First-principles data

formula & space group & functional & result \\
\hline
C$_{8}$H$_{8}$EuNO$_{9}$ & P$\bar{1}$ & r2SCAN+rVV10 & stiffness matrix element C$_{24}$ -6.2 GPa; stiffness matrix element C$_{25}$ -0.6 GPa; stiffness matrix element C$_{26}$ -9.5 GPa; stiffness matrix element C$_{34}$ 5.7 GPa; stiffness matrix element C$_{35}$ 5.3 GPa; stiffness matrix element C$_{36}$ 12.2 GPa \\
Ag$_{2}$CuPtO$_{4}$ & P2/m & DFT (r2SCAN) & stiffness matrix element C$_{44}$ 8.5 GPa; stiffness matrix element C$_{55}$ 39.1 GPa; stiffness matrix element C$_{66}$ 43.2 GPa; stiffness matrix element C$_{15}$ 35.8 GPa; stiffness matrix element C$_{25}$ 12.0 GPa; stiffness matrix element C$_{35}$ 0.0 GPa \\
CdS$_{2}$O$_{3}$·2H$_{2}$O & P2$_{1}$/c & r2SCAN+rVV10 & stiffness matrix element C$_{11}$ 62.6 GPa; stiffness matrix element C$_{12}$ 14.5 GPa; stiffness matrix element C$_{13}$ 21.9 GPa; stiffness matrix element C$_{22}$ 78.8 GPa; stiffness matrix element C$_{23}$ 23.8 GPa; stiffness matrix element C$_{33}$ 51.6 GPa \\
FeCo$_{3}$ & P4/nmm & DFT (r2SCAN) & stiffness matrix element C$_{11}$ 291 GPa; stiffness matrix element C$_{12}$ 157 GPa; stiffness matrix element C$_{13}$ 157 GPa; stiffness matrix element C$_{33}$ 298 GPa; stiffness matrix element C$_{44}$ 154 GPa; stiffness matrix element C$_{66}$ 156 GPa \\
Ca$_{3}$Cu$_{8}$Sn$_{4}$ & P6$_{3}$mc & DFT (r2SCAN) & stiffness matrix element C$_{11}$ 138 GPa; stiffness matrix element C$_{12}$ 56.4 GPa; stiffness matrix element C$_{13}$ 49.3 GPa; stiffness matrix element C$_{33}$ 127 GPa; stiffness matrix element C$_{44}$ 28.9 GPa \\
SrCaCu$_{2}$Ge$_{2}$ & P$\bar{3}$m1 & DFT (r2SCAN) & stiffness matrix element C$_{11}$ 116 GPa; stiffness matrix element C$_{12}$ 51.5 GPa; stiffness matrix element C$_{13}$ 46.5 GPa; stiffness matrix element C$_{33}$ 57.9 GPa; stiffness matrix element C$_{44}$ 34.1 GPa; stiffness matrix element C$_{14}$ 2.3 GPa \\
NiPdTe & Pnma & DFT (r2SCAN) & stiffness matrix element C$_{44}$ 30.7 GPa; stiffness matrix element C$_{55}$ 55.9 GPa; stiffness matrix element C$_{66}$ 32.0 GPa \\
SnSbSe$_{4}$ & C2/m & r2SCAN+rVV10 & stiffness matrix element C$_{46}$ 2.0 GPa \\
Cu$_{3}$SnSeS$_{3}$ & Cm & DFT (r2SCAN) & stiffness matrix element C$_{44}$ 39.5 GPa; stiffness matrix element C$_{55}$ 40.0 GPa; stiffness matrix element C$_{66}$ 15.7 GPa; stiffness matrix element C$_{15}$ 0.1 GPa; stiffness matrix element C$_{25}$ 0.4 GPa; stiffness matrix element C$_{35}$ 0.2 GPa \\
Zr$_{6}$RuIn$_{2}$ & P$\bar{6}$2m & DFT (r2SCAN) & stiffness matrix element C$_{11}$ 159 GPa; stiffness matrix element C$_{12}$ 82.4 GPa; stiffness matrix element C$_{13}$ 74.1 GPa; stiffness matrix element C$_{33}$ 159 GPa; stiffness matrix element C$_{44}$ 51.7 GPa \\
C3H5BrN2O & P21/c & r2SCAN+rVV10 & stiffness matrix element C$_{11}$ 18.1 GPa; stiffness matrix element C$_{12}$ 10.6 GPa; stiffness matrix element C$_{13}$ 15.2 GPa; stiffness matrix element C$_{22}$ 21.3 GPa; stiffness matrix element C$_{23}$ 13.7 GPa; stiffness matrix element C$_{33}$ 25.6 GPa \\
Bi(BF4)3 & P63/m & DFT (r2SCAN) & stiffness matrix element C$_{11}$ 31.4 GPa; stiffness matrix element C$_{12}$ 16.2 GPa; stiffness matrix element C$_{13}$ 25.0 GPa; stiffness matrix element C$_{33}$ 81.4 GPa; stiffness matrix element C$_{44}$ 22.3 GPa \\